DFT results

HfTiNb4 (C2/m, #12), (2,2) superlattice by HSE → theoretical band gap 0.00 eV